Calculated properties

compound & system & method & remark & total binding energy of the two coadsorbed reactants relative to the free molecules and surface (negative if bound) [eV] & overall reaction energy (isolated reactants to isolated products) [eV] & reaction energy ΔEr (free reactants to adsorbed products, desorption excluded) [eV] & combined desorption energy of the two volatile products [eV] \\
\hline
α-cristobalite SiO2 (101) slab, Si-CH3 coverage 4.9 nm⁻² & etch step (*O)3Si(CH3) + HF(g) + NH3(g) → (*O)3SiF + CH4(g) + NH3(g) (HF replacing CH3, with NH3 as the proton's relay), 1.63 nm² surface cell & r2SCAN+rVV10 & not checked against measurements & -1.02 & -1.66 & -2.08 & 0.42 \\